At the LC-ωPBE-D3(BJ)/SMD//B3LYP-D4 level, Si-F bond cleavage in Si(SiH3)3-F (cluster model of halogen-etched Si) by aqueous OH⁻ (1 further explicit water, etchant at 1 mol/L, associative path) (remark: this method missed its lab check; the change with temperature is unreliable; rough, as its top isn't a saddle; with so few waters the separated reactants lie too high, so the etchant seems too reactive) shows a log10 of the Eyring rate per bond in s⁻¹ (80 °C, 1 mol/L of etchant) of 6.9.

According to rev-vdW-DF2, the dissociation step *CH2C(O)O → *CH2 + *CO2 on the (0001) facet of Ru (remark: not checked against measurements) has a reaction energy (each species adsorbed separately) of 0.28 eV.